Computed values

Ti2Zr2HfN5 [R-3m, #166], -2.4% isotropic strain within the (0001) plane by PBE → calculated electronic band gap 0.00 eV
CuAu-I ordered InGaAs2 [P-4m2, #115], under biaxial strain of +1% in the (001) plane, other dimensions fixed by LDA (remark: without LO-TO splitting) → ω_max(Γ) 236 cm-1
NiPt2Fe [P4/mmm, #123] by PBE (remark: not the ground state) → E_form -0.21 eV atom⁻¹
Ge4SnSeTe4 [P4mm, #99] by rev-vdW-DF2 → theoretical density 5.804 g/cm3, average nearest-neighbour interatomic distance 2.866 Å, unit cell dimension a 3.733 Å, c-axis lattice parameter 20.51 Å, average Ge-site bond length (4 nearest neighbors) 2.832 Å